Simulation summary

According to DFT (PBEsol), Zn substituting for Al in AlB2N3 (space group P63mc) (12.5% Zn) (remark: doubtful) has a net μ_spin per cell of 0.360 μB and a largest local spin magnetic moment μ_spin of 0.065 μB.

At the optB88-vdW level, InGaAl4P2As4 (space group C2/m) shows a calculated energy band gap of 0.00 eV.

According to DFT (PBEsol), Pt3CuAl6 (space group P3m1) has a density of states N(E) averaged over approximately EF ± 0.2 eV of 0.192 states/eV per atom, a shear modulus (VRH average) of 80.35 GPa, an aggregate Young's modulus Y (VRH) of 204.4 GPa, a single-crystal elastic constant C11 of 245.7 GPa, a single-crystal elastic constant C12 of 99.44 GPa and a single-crystal elastic constant C13 of 88.74 GPa.

At the MACE-MPA-0 (machine-learned potential) level, Ti2Fe3Sb2 (space group R3m) shows a bulk modulus of 194 GPa.

At the EAM (force field) level, Pt2Cu13 (space group P-1) shows a volume per atom of 11.7 Å³/atom.

According to HSE06 hybrid DFT, the (001) surface plane of ThCrS3 (space group Pnma) (film 5.8 angstroms in thickness) (remark: not the ground state) has a magnetic moment of 0.80 Bohr magnetons per atom.

At the DFT (PBEsol) level, hexagonal antiperovskite NaBa3N shows a volume per atom of 40.9 Å³/atom.

At the r2SCAN+D3(BJ)-ATM level, Cl substituting for Sb (ClSb) in zinc blende aluminum antimonide (substituted fraction x = 1/16) shows a substitutional energy of 1.77 eV.

At the r2SCAN meta-GGA level, a neutral vacancy on the In sublattice (VIn) (site 2 of 2) in ordered In0.75Al0.25N (space group Amm2) (32-atom host supercell) shows a mean outward relaxation of the nearest neighbours around the defect of 0.155 Å and a largest displacement magnitude among host-lattice atoms of 0.310 Å.

At the revTPSS level, ZrV3Mo2N6 (space group P3m1) (remark: doubtful: it includes the strain energy of another functional's geometry) shows a formation energy per atom of -0.88 eV/atom.

According to r2SCAN meta-GGA, the (11-20) surface plane of CeTi2O6 (space group P-31m) (film 7.6 angstroms in thickness) has an electron affinity of 5.27 eV.

At the DFT-LDA level, a freestanding sheet of VSiTe (space group P4/nmm) (2 monolayers) shows a work function of 4.74 eV.